Relaxed structures from a DFT study of In on Hf's site near the interface of amorphous HfO2 on amorphous In3GaZn2O8

They can include metastable forms and reference structures, such as a clean host or a free molecule. Learned potentials proposed many of the starting structures, and made any amorphous part.

A periodic cell (Ga10Hf39In31O160Zn20, charge -1), relaxed in HSE06:
260
Lattice="11 0 0 0 11 0 0 0 26.6804" pbc="T T T"
O 4.336 5.788 0.324
In 1.714 9.251 0.257
O 5.035 0.041 0.529
O 3.471 8.296 0.718
Ga 0.833 4.085 0.751
O 10.509 5.405 0.919
In 9.637 1.834 0.952
Zn 5.065 1.898 1.105
O 0.401 7.798 1.116
O 7.029 5.32 1.43
Zn 6.899 7.406 1.418
O 7.423 9.679 1.468
O 8.852 7.365 1.568
In 9.607 9.408 1.788
In 1.905 0.951 1.929
O 0.606 2.599 1.914
O 0.697 10.226 1.892
O 1.938 5.077 1.966
In 4.849 9.531 1.953
In 3.657 6.538 2.101
Zn 7.214 0.426 2.293
O 3.561 2.164 2.438
Zn 5.937 4.145 2.445
In 8.896 5.284 2.353
Ga 0.727 6.471 2.397
O 9.234 0.422 2.479
O 6.447 2.3 2.51
O 9.175 3.222 2.764
O 5.373 7.639 2.756
O 3.108 10.42 2.921
Zn 3.023 3.832 3.272
O 2.112 7.374 3.258
O 4.603 5.052 3.44
O 5.763 10.72 3.543
O 10.487 5.994 3.654
In 1.517 9.265 3.686
Zn 4.201 0.851 3.855
O 10.242 9.112 3.877
Zn 7.769 2.457 3.972
In 0.006 3.352 4.003
O 7.887 5.642 4.237
O 0.655 1.284 4.31
In 9.929 0.129 4.525
In 5.751 6.597 4.665
In 9.219 7.404 4.669
O 1.848 4.008 4.756
O 7.996 0.695 4.937
O 7.262 8.116 4.859
In 6.613 9.954 5.32
O 3.46 1.317 5.516
O 9.792 3.679 5.627
O 7.055 3.113 5.68
O 3.81 6.92 5.665
O 1.823 9.312 5.732
Ga 8.08 4.669 5.85
In 2.595 5.268 6.23
In 1.517 1.097 6.259
O 4.721 9.716 6.314
O 6.31 5.536 6.354
O 10.63 0.02 6.527
O 9.888 7.924 6.545
Ga 3.327 8.482 6.508
Ga 4.248 0.407 6.933
Zn 5.504 3.609 6.896
In 7.611 1.438 6.95
Zn 0.305 9.163 6.986
O 7.421 10.373 7.196
O 5.556 1.584 7.398
O 8.817 5.315 7.433
O 3.834 4.286 7.509
O 1.006 5.508 7.478
In 10.565 3.963 7.657
O 2.718 0.266 7.911
O 0.845 2.243 7.908
Ga 9.147 7.042 7.939
O 9.073 2.306 8.055
Zn 6.35 6.063 8.181
O 2.786 8.114 8.23
In 10.288 0.576 8.57
O 7.535 7.556 8.727
O 6.331 4.092 8.811
O 0.463 9.763 8.864
Zn 1.466 6.715 8.986
In 7.032 9.656 9.083
O 10.408 7.024 9.283
Zn 5.434 1.335 9.425
Zn 2.117 1.936 9.363
In 2.595 9.771 9.54
O 5.032 10.405 9.548
In 4.299 4.474 9.571
O 7.3 1.277 9.733
O 9.028 10.052 9.725
In 8.018 3.366 9.759
O 10.016 4.232 9.761
O 5.263 6.428 9.837
O 3.983 2.455 9.873
O 2.651 5.667 10.247
Ga 10.493 8.806 10.271
O 10.425 1.21 10.513
O 2.308 0.449 10.733
O 1.321 8.047 10.722
Ga 9.793 5.903 10.766
In 7.002 7.054 11.001
O 6.64 9.071 11.143
O 1.658 2.971 11.165
O 8.004 5.265 11.159
In 3.768 7.179 11.166
In 8.532 0.589 11.258
O 9.157 7.662 11.322
O 3.585 9.158 11.504
Ga 5.167 10.136 11.521
In 10.619 3.04 11.579
O 8.524 2.714 11.777
Zn 0.758 0.385 11.851
In 3.553 1.927 11.915
O 4.047 4.084 12.071
In 2.019 4.797 12.119
O 10.883 5.213 12.109
O 10.783 9.702 12.064
O 5.416 0.886 12.208
O 5.423 6.747 12.546
In 1.282 8.303 12.813
Zn 8.06 4.221 12.923
O 8.043 10.692 13.014
O 2.648 6.626 13.14
In 9.122 8.789 13.103
O 10.832 1.522 13.154
Ga 4.978 5.091 13.259
O 2.621 1.012 13.556
O 5.201 9.86 13.668
O 6.375 4.058 13.774
O 1.293 3.919 13.933
O 10.686 7.589 13.92
Zn 5.864 8.05 13.992
O 7.715 7.742 14.1
Hf 6.366 0.413 14.206
Zn 3.374 10.374 14.33
In 10.978 5.583 14.373
O 9.079 4.67 14.488
Zn 9.806 0.756 14.713
Hf 1.205 2.058 14.679
O 2.244 8.771 14.672
O 4.334 5.306 14.992
O 5.215 1.92 15.092
Hf 3.138 6.99 15.348
O 8.086 0.462 15.378
O 0.505 10.97 15.397
Zn 8.322 6.677 15.53
O 10.45 2.47 15.65
O 4.896 7.981 15.684
Hf 5.844 3.899 15.759
O 1.549 5.912 15.905
O 2.471 2.384 16.241
O 5.884 10.773 16.192
O 3.136 10.733 16.289
O 7.501 2.816 16.39
Hf 9.274 3.908 16.431
O 6.93 5.464 16.398
O 9.975 5.99 16.396
Hf 1.384 9.747 16.666
Hf 4.354 1.225 16.846
O 7.64 7.944 17.062
Hf 5.822 8.938 17.204
Hf 7.791 0.927 17.308
O 4.697 3.394 17.336
O 2.542 7.878 17.318
O 10.831 8.326 17.394
O 0.123 4.099 17.628
Hf 0.619 6.425 17.652
O 9.477 10.686 17.655
Hf 2 3.323 17.916
O 8.596 4.615 18.25
O 5.954 1.282 18.33
O 9.248 2.057 18.272
Hf 7.081 6.026 18.346
Hf 9.048 8.81 18.32
O 5.313 7.405 18.442
O 4.502 9.91 18.54
O 7.232 10.034 18.53
O 1.301 10.684 18.475
O 3.37 1.914 18.685
O 2.178 5.173 18.742
O 0.904 2.13 19.143
Hf 10.486 0.56 19.229
O 5.964 4.837 19.349
Hf 3.591 8.154 19.339
Hf 5.245 3.013 19.437
Hf 10.031 3.669 19.444
O 10.676 5.872 19.527
O 8.357 7.196 19.494
O 1.478 7.724 19.76
O 10.015 9.499 19.994
Hf 5.907 10.709 20.033
Hf 2.504 0.681 20.076
O 6.82 2.464 20.524
Hf 1.521 5.786 20.636
O 4.52 1.046 20.728
O 9.834 1.935 20.719
O 3.615 6.595 20.658
O 2.723 9.711 20.73
O 8.723 4.505 20.764
O 5.098 9.061 20.931
O 0.651 0.189 21.005
O 0.485 3.993 21.047
O 4.295 3.699 21.15
Hf 9.299 6.354 21.135
Hf 0.708 9.083 21.186
O 7.339 10.672 21.389
O 2.308 1.928 21.714
O 0.097 6.99 21.9
Hf 7.472 3.506 22.009
Hf 0.33 2.153 22.068
O 8.041 7.624 22.102
Hf 4.386 5.506 22.207
O 6.403 5.23 22.393
O 2.258 5.645 22.538
Hf 4.152 2.159 22.645
Hf 3.908 9.149 22.577
Hf 8.21 9.538 22.66
O 1.962 8.572 22.82
O 10.222 9.418 22.8
O 4.202 0.045 23.122
O 8.846 5.377 23.097
O 6.186 2.373 23.275
O 8.879 2.631 23.291
O 4.792 7.382 23.279
O 4.037 4.066 23.631
O 0.606 0.684 23.725
O 0.416 3.252 23.817
Hf 7.26 6.603 23.8
Hf 1.347 6.88 23.814
O 7.28 8.662 24.266
O 8.615 10.925 24.255
Hf 9.716 4.221 24.548
O 3.209 1.841 24.56
Hf 7.533 1.717 24.68
Hf 10.513 10.263 24.684
O 6.136 0.205 24.945
O 10.931 5.923 24.907
O 3.742 9.217 24.852
O 5.758 5.817 25.006
O 2.806 6.322 25.047
O 0.587 8.521 25.239
Hf 4.127 0.131 25.258
Hf 1.17 1.916 25.257
O 8.044 3.518 25.501
O 8.408 6.275 25.493
Hf 3.852 4.353 25.595
Hf 4.487 7.408 25.582
Hf 7.299 9.905 26.071
O 10.844 0.59 26.191
O 10.598 3.138 26.212
O 9.302 9.165 26.218
O 2.164 3.528 26.276
Zn 6.762 4.704 26.306
O 5.267 3.204 26.402
Hf 10.027 7.123 26.359
O 2.375 0.307 26.503
O 7.95 0.975 26.635
O 6.039 8.321 26.556

A periodic cell (Ga10Hf39In31O160Zn20, net moment 1 μB), relaxed in HSE06:
260
Lattice="11 0 0 0 11 0 0 0 26.6804" pbc="T T T"
O 4.344 5.774 0.318
In 1.721 9.237 0.263
O 5.052 0.017 0.518
O 3.48 8.282 0.711
Ga 0.83 4.071 0.751
In 9.633 1.818 0.95
O 10.507 5.388 0.909
Zn 5.075 1.873 1.105
O 0.407 7.777 1.107
O 7.035 5.298 1.418
Zn 6.899 7.383 1.417
O 8.852 7.348 1.547
O 7.43 9.672 1.467
In 9.611 9.391 1.785
In 1.904 0.937 1.938
O 0.605 2.582 1.907
O 0.701 10.207 1.891
O 1.94 5.062 1.961
In 4.854 9.515 1.955
In 3.662 6.521 2.099
Zn 7.22 0.402 2.329
In 8.899 5.269 2.348
O 3.566 2.145 2.435
Zn 5.942 4.126 2.441
Ga 0.733 6.457 2.397
O 9.24 0.406 2.476
O 6.454 2.279 2.506
O 9.18 3.207 2.759
O 5.379 7.622 2.753
O 3.112 10.403 2.918
Zn 3.028 3.815 3.268
O 2.118 7.361 3.254
O 4.608 5.035 3.435
O 10.488 5.982 3.648
O 5.762 10.696 3.554
In 1.523 9.25 3.69
Zn 4.204 0.836 3.854
O 10.246 9.094 3.874
Zn 7.777 2.449 3.966
In 0.009 3.333 3.999
O 7.888 5.627 4.231
O 0.665 1.263 4.301
In 9.934 0.111 4.52
In 5.753 6.58 4.663
In 9.222 7.388 4.67
O 1.85 3.989 4.751
O 7.999 0.677 4.927
O 7.265 8.097 4.864
In 6.619 9.933 5.332
O 3.465 1.3 5.517
O 9.789 3.652 5.621
O 7.054 3.1 5.671
O 3.812 6.902 5.668
O 1.832 9.301 5.737
Ga 8.082 4.656 5.845
In 2.595 5.247 6.227
In 1.522 1.078 6.255
O 4.729 9.698 6.329
O 6.315 5.521 6.354
O 10.634 0.004 6.523
O 9.894 7.91 6.546
Ga 3.333 8.463 6.512
Ga 4.256 0.395 6.931
In 7.62 1.43 6.932
Zn 5.509 3.598 6.891
Zn 0.31 9.149 6.983
O 7.434 10.366 7.204
O 5.567 1.57 7.401
O 8.826 5.3 7.426
O 3.837 4.266 7.506
O 1.007 5.481 7.48
In 10.56 3.939 7.652
O 2.73 0.256 7.918
O 0.842 2.221 7.904
Ga 9.155 7.024 7.936
O 9.066 2.289 8.062
Zn 6.356 6.054 8.179
O 2.79 8.096 8.236
In 10.281 0.559 8.561
O 7.546 7.537 8.736
O 6.339 4.088 8.816
O 0.461 9.748 8.867
Zn 1.469 6.693 8.977
In 7.043 9.631 9.086
Zn 2.138 1.915 9.339
O 10.416 7.008 9.284
Zn 5.447 1.319 9.417
In 2.596 9.755 9.539
In 4.312 4.462 9.56
O 5.061 10.389 9.566
O 9.027 10.04 9.736
O 7.303 1.29 9.783
In 8.011 3.35 9.783
O 10.003 4.217 9.765
O 5.263 6.426 9.839
O 3.996 2.442 9.872
O 2.661 5.648 10.244
Ga 10.491 8.787 10.267
O 10.418 1.192 10.506
O 2.316 0.433 10.727
O 1.335 8.034 10.729
Ga 9.785 5.886 10.76
In 6.989 7.035 11.011
O 1.668 2.951 11.15
O 8.001 5.251 11.192
In 3.751 7.178 11.155
O 6.672 9.062 11.174
In 8.539 0.572 11.278
O 9.16 7.638 11.321
O 3.598 9.155 11.515
Ga 5.188 10.121 11.529
In 10.631 3.017 11.556
Zn 0.753 0.351 11.816
O 8.543 2.712 11.83
In 3.56 1.904 11.901
O 4.071 4.056 12.088
In 2.047 4.765 12.1
O 10.895 5.195 12.095
O 10.769 9.677 12.065
O 5.435 0.88 12.226
O 5.388 6.742 12.554
In 1.254 8.288 12.817
Zn 8.075 4.226 12.962
O 10.854 1.491 13.129
In 9.095 8.755 13.1
O 8.088 10.694 13.064
O 2.595 6.6 13.158
Ga 4.972 5.086 13.277
O 2.652 0.988 13.554
O 5.223 9.855 13.674
O 1.317 3.884 13.919
O 6.404 4.132 13.854
O 10.655 7.572 13.949
Zn 5.846 8.036 14.003
O 7.694 7.697 14.102
Hf 6.357 0.442 14.199
In 0.018 5.56 14.277
Zn 3.388 10.337 14.31
Zn 9.786 0.713 14.647
Hf 1.219 2.013 14.648
O 9.12 4.735 14.557
O 2.226 8.762 14.665
O 4.27 5.295 14.999
O 5.224 1.956 15.124
O 8.06 0.585 15.382
Hf 3.091 6.982 15.352
O 0.484 10.945 15.375
O 10.453 2.432 15.6
Zn 8.257 6.642 15.557
O 4.844 7.986 15.687
Hf 5.794 3.941 15.816
O 1.399 5.977 15.88
O 2.458 2.34 16.232
O 5.875 10.786 16.173
O 3.142 10.704 16.27
Hf 9.328 3.83 16.423
O 6.801 5.55 16.446
O 7.484 2.909 16.463
Hf 1.371 9.746 16.649
O 9.77 5.98 16.706
Hf 4.319 1.22 16.837
O 7.59 8.017 17.049
Hf 5.771 8.993 17.179
Hf 7.774 0.973 17.318
O 2.516 7.851 17.314
O 4.571 3.449 17.36
O 10.819 8.351 17.381
O 0.173 4.09 17.598
Hf 0.635 6.463 17.712
O 9.45 10.735 17.66
Hf 2.072 3.335 17.897
O 9.259 2.146 18.238
O 8.68 4.761 18.191
O 5.928 1.313 18.3
Hf 9.029 8.84 18.303
Hf 6.978 6.165 18.353
O 5.303 7.435 18.46
O 4.475 9.93 18.537
O 7.209 10.075 18.528
O 1.293 10.703 18.456
O 3.368 1.883 18.68
O 2.184 5.197 18.743
O 0.923 2.163 19.135
Hf 10.501 0.578 19.213
O 6.045 4.797 19.302
Hf 5.236 3.006 19.445
Hf 3.568 8.176 19.368
Hf 10.156 3.676 19.46
O 10.695 5.846 19.545
O 8.362 7.225 19.484
O 1.461 7.715 19.736
O 10.016 9.522 19.969
Hf 5.903 10.716 20.043
Hf 2.503 0.681 20.085
O 6.816 2.433 20.511
O 4.514 1.054 20.728
O 9.858 1.946 20.698
O 8.718 4.478 20.673
Hf 1.541 5.788 20.66
O 3.616 6.607 20.668
O 2.703 9.704 20.722
O 5.077 9.064 20.917
O 0.644 0.188 20.996
O 4.289 3.712 21.136
O 0.512 3.986 21.066
Hf 9.293 6.328 21.123
Hf 0.684 9.083 21.187
O 7.323 10.652 21.403
O 2.306 1.921 21.723
O 0.094 6.979 21.885
Hf 7.503 3.489 21.984
Hf 0.328 2.126 22.095
O 8.049 7.601 22.096
Hf 4.395 5.506 22.229
O 6.413 5.21 22.368
O 2.267 5.643 22.549
Hf 4.157 2.156 22.649
Hf 3.903 9.141 22.587
Hf 8.207 9.517 22.665
O 1.958 8.565 22.809
O 10.225 9.406 22.788
O 8.853 5.328 23.043
O 4.195 0.039 23.114
O 6.2 2.365 23.246
O 8.904 2.605 23.266
O 4.801 7.375 23.268
O 4.047 4.057 23.631
O 0.609 0.671 23.723
O 0.43 3.24 23.823
Hf 7.271 6.577 23.791
Hf 1.352 6.878 23.828
O 8.621 10.903 24.244
O 7.286 8.634 24.264
Hf 9.72 4.211 24.545
O 3.217 1.834 24.561
Hf 7.542 1.695 24.657
Hf 10.515 10.246 24.689
O 3.753 9.204 24.841
O 6.14 0.191 24.927
O 10.938 5.908 24.898
O 5.765 5.805 24.994
O 2.813 6.316 25.047
O 0.594 8.507 25.236
Hf 4.131 0.12 25.257
Hf 1.175 1.9 25.265
O 8.035 3.504 25.464
O 8.434 6.228 25.455
Hf 3.85 4.338 25.6
Hf 4.5 7.397 25.585
Hf 7.299 9.899 26.076
O 10.851 0.568 26.189
O 10.591 3.119 26.206
O 9.302 9.147 26.21
O 2.161 3.515 26.275
Zn 6.758 4.675 26.299
O 5.263 3.189 26.405
Hf 10.029 7.107 26.357
O 2.383 0.294 26.501
O 7.959 0.963 26.61
O 6.05 8.305 26.556
